DFT results

* HfAu4Hg (space group C2/m, monoclinic): PBEsol mean bond length at the Au site for 10-fold coordination 2.903 Å
* Sc2CuAuGa2 (space group Pmc21, orthorhombic): r2SCAN mean bond length at the Au site for 10-fold coordination 2.841 Å